Calculated properties

ordered Si1.5Ge0.5C (Pm, no. 6) / GGA-PBE / unit-cell edge length a: 6.014 Å / unit-cell parameter b: 3.273 Å / c-axis length: 8.232 Å / crystallographic density Dx: 3.707 g/cm^3 / nearest-neighbor distance averaged over all atoms: 1.980 Å / conventional unit-cell parameter β: 90.03 °